| compound | symmetry | system | method | result |
|---|---|---|---|---|
| Al₃AuHf₂ | R-3m | neutral Hf antisite on the Al site (Hf(Al)), 24-atom supercell, referenced to the pure elements | PET-OMAD-S (machine-learned potential) | formation energy 1.28 eV |
| beta-silicon nitride | P6₃/m | (0001) face, thickness t = 7.3 Å | DFT-PBE | mean distance to the nearest neighbour 1.686 Å; distance between the film's outermost nuclei 6.414 Å; shortest distance between two atoms 1.612 Å |